First-principles data

BaZnOTe in R3m was studied in evGW0 from r²SCAN, where its least direct gap by evGW0 equals 3.53 eV.

Hg2Ir2O7 in Fd-3m was studied in Meep, on r²SCAN, where its wire-grid extinction ratio at 193 nm equals 19.9 dB and its wire-grid transmittance at 193 nm equals 29 %.

Within rev-vdW-DF2, PaCF in C2/m, monoclinic (remark: the magnetic order is undecided) is found to have a largest atomic moment of 0.11 μB, a magnetisation of 0.04 T and a size of the spin polarisation at Fermi level of 25 %.

Within r²SCAN, VBiPbO5 in C2/m, monoclinic is found to have a density of 7.45 g/cm³, an energy above competing phases of 9 meV/atom and a cohesive energy of 4.91 eV/atom.

SbO5P in P212121, orthorhombic (temperature: 300) was studied in HSE06, where its lattice thermal conductivity along c at 300 K by the Boltzmann equation in HSE06 equals 4.69 W/(m K).

the RhBiTe(210) surface in P213, cubic was studied in r²SCAN, where its surface energy equals 0.97 J/m2.

Within r²SCAN+rVV10, the GaCd2CuTe4(001) surface in I-42m, tetragonal is found to have a surface energy of 0.54 J/m2.

Within G0W0@r²SCAN, Hf3C2O in C2/m is found to have a lifetime of electrons at 2 eV by G0W0 of 7.9 fs, an inelastic mean free path of electrons at 2 eV by G0W0 of 4.0 nm, an inelastic mean free path of electrons at 5 eV by G0W0 of 0.7 nm, a lifetime of holes at 2 eV by G0W0 of 10.2 fs and an inelastic mean free path of holes at 2 eV by G0W0 of 5.4 nm.

CuAgGeSe3 in Cc, monoclinic was studied in HSE06, where its volume equals 23.8 Å³/atom.

Within r²SCAN+rVV10, InZn2NaTe4 in I-42m, tetragonal is found to have a largest acousto-optic figure of merit for longitudinal sound of 36.91 10⁻¹⁵ s³/kg, a largest Brillouin figure n⁷p²/ρv of 12.6 10⁻⁹ m² s/kg, a change of the mean refractive index with pressure of -4.58 10⁻³ per GPa and a largest stress-optic coefficient of 55.9 per TPa.

Ca2Pd3O8 in C2/m was studied in r²SCAN+U, where its share of the heat-carrying phonons' scattering that is by four-phonon collisions at 300 K by the Boltzmann equation in r2SCAN+U equals 3.4 %.

ScSbTe3 in R3m, rhombohedral was studied in HSE06, where its calculated band gap equals 0.93 eV.